Computed values

[DFT (LDA)] CdHg4SeS4 (P1) (remark: doubtful: it includes the strain energy of another functional's geometry): mixing enthalpy with respect to I-4 CdHg4Se5 and I-4 CdHg4S5 = 2.040 meV atom⁻¹
[DFT (PBEsol)] Pd3CuGa2(0 1 0) slab (Ibam, #72), 19.7 Å film (remark: doubtful): DOS near EF (about ±0.2 eV) = 0.316 states/eV per atom
[PBEsol+D3(BJ)] Sn2S3Se (P-1), sheet, 2 layers (remark: doubtful): directional harmonic mean hole mass ⟨1/mh*⟩⁻¹ = 0.461 m₀
[rVV10] NbMoS2Se2 (Imm2, #44), S-site As (next to 3 Nb), 1 in 8: DOS near EF (about ±0.4 eV) = 0.438 states/eV per atom
[B3PW91] RbMgAuTe2 (Cmme, #67): calculated VBM–CBM gap = 3.3 eV
[DFT (PBEsol)] FeAl2 (Fddd, #70), neutral Fe vacancy defect, 48-atom cell: calculated HOMO-LUMO gap = 0.000 eV
[r²SCAN+SOC] Pd2Au6Al (C2/m, #12): calculated VBM–CBM gap = 0.0 eV
[DFT (PBEsol)] YScN2 (C2, #5), N-site P (site 1 of 3), 1 in 24: energy of substitution = 2.5 eV
[mBEEF] In2Ga2Se3Te (P1), Hg substituting for Ga (next to 1 Ga and 3 Se), 1 in 8: calculated largest energy gap near the Fermi level = 0.778 eV, calculated HOMO-LUMO gap = 0.000 eV
[DFT (PBEsol)] TiNbO4 (Pmma, #51), neutral O vacancy defect (next to 3 Ti), 24-atom cell, from the pure elements (remark: doubtful): E_f = 5.5 eV
[DFT (r2SCAN)] YSi2, (10-11) surface slab, about 8 Å thick: electron work function = 4.1 eV
[DFT (PBEsol)] Pt3Pd (P63/mmc): lowest zone-centre optic mode frequency (negative when imaginary) = 44.95 cm-1
[PET-OMat-S+D3(BJ) (machine-learned potential)] Ag3Ga2AlS6 (I-4): G_Hill = 18.08 GPa, aggregate Young's modulus Y (VRH) = 49.89 GPa, elastic stiffness constant C11 = 89.76 GPa, elastic stiffness constant C12 = 63.32 GPa, elastic stiffness constant C13 = 60.90 GPa, elastic stiffness constant C33 = 75.63 GPa
[DFT (PBEsol)] La2AgGa2 (P4/mbm, #127): calculated VBM–CBM gap = 0.0 eV
[DFT (PBEsol)] ZrTa2Nb3 (P4/mmm, #123) (remark: without LO-TO splitting): maximum zone-center phonon frequency (no LO-TO splitting) = 191 cm-1
[hybrid DFT (HSE06)] ZrTi2MoN2 (P2/m, #10), N-site C (next to 4 Ti and 2 Zr), 1 in 8: DOS near EF (about ±0.4 eV) = 0.320 states/eV per atom